Computed values

non-crystalline Ga-Zn oxide of metal composition Ga:Zn = 1:5, Zn atom (neighbours O at 1.99, 2.06, 2.13 and 2.19 Å; H at 1.79 Å; nearest metal Zn at 2.86 Å; 1.79 Å from the defect) at interstitial H (charge 0; as H on metal; nearest metals Zn at 1.7 Å, Zn at 1.8 Å, Zn at 2.4 Å, Zn at 2.7 Å and Zn at 3.4 Å) by LAK on r2SCAN geometries (remark: a learned potential made the glass; the structure isn't a minimum in HSE06; the isotropic part lacks core polarization; this form is never the stable one in HSE06) → isotropic ⁶⁷Zn hyperfine coupling -5.3 MHz, principal ⁶⁷Zn hyperfine value (smallest in size) 5.4 MHz, principal ⁶⁷Zn hyperfine value (middle in size) -8.1 MHz, principal ⁶⁷Zn hyperfine value (largest in size) -13.1 MHz